Computed values

Calculations on a nearest-neighbor Hf<sub>In</sub>–V<sub>Ga</sub> pair in monoclinic InGaZnO<sub>4</sub> (IGZO) [P2/m] (with its cations ordered, on the In site with 6 O neighbours at a mean 2.19 Å, net spin 1 μB at charge +1 and 2 μB at charge 0, in a metastable form at charge +1) with HISS (remark: may be a broken-symmetry spin state; one charge is never the lowest (negative U); the carrier's state changes on the way, so the curve is extrapolated; the carrier changes its orbital on the way; from an extrapolated curve; such barriers missed their lab check, and real ones can be far lower) yield a classical electron-capture energy barrier from the crossing of the configuration-coordinate curves, initial charge +1 of 0.61 eV. Calculations on Ag<sub>Al</sub> in sapphire (aluminium oxide) (net spin 1 μB at charge -1 and 0 μB at charge -2) with HISS (remark: such barriers missed their lab check, and real ones can be far lower) yield a classical electron-capture energy barrier from the crossing of the configuration-coordinate curves, initial charge -1 of 2.49 eV, an electron capture barrier from Marcus theory (initial charge state -1) of 1.97 eV and a Marcus barrier for hole capture in charge state -2 of 1.09 eV. Calculations on a nearest-neighbor Zn<sub>Ga</sub>–H<sub>i</sub> pair in beta-gallia [C2/m] (on the Ga site with 4 O neighbours at a mean 1.84 Å, net spin 1 μB at charge +1 and 0 μB at charge 0) with hybrid DFT (HSE06) (remark: the host also self-traps holes; from an extrapolated curve; such barriers missed their lab check, and real ones can be far lower) yield a classical barrier to hole trapping by the defect in charge state 0, from configuration-coordinate curves of 0.03 eV and a Marcus barrier for hole capture in charge state 0 of 0.05 eV. With hybrid DFT (HSE06), we obtain for a nearest-neighbor Mo<sub>In</sub>–V<sub>In</sub> pair in bixbyite indium sesquioxide [Ia-3] (on the In site with 6 O neighbours at a mean 2.18 Å and the In site with 6 O neighbours at a mean 2.19 Å, net spin 1 μB at charge +1 and 0 μB at charge 0) (remark: one charge is never the lowest (negative U); the carrier changes its orbital on the way; the host also self-traps holes; from an extrapolated curve; such barriers missed their lab check, and real ones can be far lower) a classical barrier to hole trapping by the defect in charge state 0, from configuration-coordinate curves of 0.00 eV. Calculations on Ru<sub>Ti</sub> in rutile titania [P4<sub>2</sub>/mnm] (net spin 1 μB at charge +3 and 2 μB at charge +2) with HISS (remark: the carrier changes its orbital on the way; depends on the cell's size; the host also self-traps holes; such barriers missed their lab check, and real ones can be far lower) yield a classical barrier to hole trapping by the defect in charge state +2, from configuration-coordinate curves of 0.05 eV and a Marcus barrier for hole capture in charge state +2 of 0.06 eV. With HISS, we obtain for a nearest-neighbor C<sub>i</sub>–O<sub>i</sub> pair in 4H-silicon carbide (net spin 1 μB at charge -1 and 0 μB at charge -2) (remark: such barriers missed their lab check, and real ones can be far lower) a classical electron-capture energy barrier from the crossing of the configuration-coordinate curves, initial charge -1 of 0.16 eV and an electron capture barrier from Marcus theory (initial charge state -1) of 0.08 eV. With hybrid DFT (HSE06), we obtain for H<sub>i</sub> in cubic boron arsenide [F-43m] (net spin 0 μB at charge +1 and 1 μB at charge 0) (remark: from an extrapolated curve; such barriers missed their lab check, and real ones can be far lower) a classical electron-capture energy barrier from the crossing of the configuration-coordinate curves, initial charge +1 of 0.55 eV. With DD-r2SCAN, we obtain for F on O's site next to In on Hf's site in monoclinic HfO2 [P21/c] (on the O site with 3 Hf neighbours at a mean 2.08 Å, net spin 1 μB at charge +1 and 0 μB at charge 0) (remark: the host also self-traps holes; from an extrapolated curve; such barriers missed their lab check, and real ones can be far lower) a classical barrier to hole trapping by the defect in charge state 0, from configuration-coordinate curves of 0.03 eV and a Marcus barrier for hole capture in charge state 0 of 0.03 eV. With hybrid DFT (HSE06), we obtain for N<sub>O</sub> in HfZrO<sub>4</sub> (HZO) [Pc] (on the O site with 2 Hf + 2 Zr neighbours at a mean 2.19 Å, net spin 1 μB at charge +6 and 0 μB at charge +5) (remark: it has rearranged away from the named sites; one charge is never the lowest (negative U); an unsure charge correction; the carrier changes its orbital on the way; a lower structure may be missing; the host also self-traps holes; such barriers missed their lab check, and real ones can be far lower) a classical barrier to hole trapping by the defect in charge state +5, from configuration-coordinate curves of 0.28 eV. With HISS, we obtain for a nearest-neighbor Al<sub>Ga</sub>–Li<sub>Ga</sub> pair in wurtzite gallium(III) nitride (net spin 3 μB at charge +1 and 2 μB at charge 0) (remark: the same atoms are lower as another defect; the spin is unsure; from an extrapolated curve; such barriers missed their lab check, and real ones can be far lower) a classical electron-capture energy barrier from the crossing of the configuration-coordinate curves, initial charge +1 of 2.35 eV. Calculations on a nearest-neighbor In<sub>Si</sub>–In<sub>Si</sub> pair in diamond cubic silicon [Fd-3m] (net spin 0 μB at charge 0 and 1 μB at charge -1) with DFT (r2SCAN) (remark: from an extrapolated curve; such barriers missed their lab check, and real ones can be far lower) yield a classical electron-capture energy barrier from the crossing of the configuration-coordinate curves, initial charge 0 of 0.00 eV. With DFT (r2SCAN), we obtain for a nearest-neighbor Zn<sub>Ga</sub>–V<sub>As</sub> pair in zincblende gallium(III) arsenide (net spin 0 μB at charge +2 and 1 μB at charge +1) (remark: one charge is never the lowest (negative U); such barriers missed their lab check, and real ones can be far lower) a classical barrier to hole trapping by the defect in charge state +1, from configuration-coordinate curves of 0.03 eV and a Marcus barrier for hole capture in charge state +1 of 0.02 eV.